Crystal  System  Method  Remark  Log10 of the uptake rate on W(110) over that on ZrO2 (150 °C)
bare W(110) versus hydroxylated monoclinic ZrO2(-111), with 4.5 bridging OH per nm²  initial uptake of tetrakis(dimethylamido)hafnium after the inhibitor aniline (100 Pa; a layer with a one-molecule gap in each cell wherever it stays), precursor at 10 Pa  transition-state theory on optB88-vdW//r2SCAN+rVV10 (no better than guessing on published processes)  r2SCAN+rVV10 missed its lab check on sticking probabilities; first steps on ideal surfaces, not a film's selectivity; this approach missed its lab check on selectivity; uptake on W(110) may be too high  0.0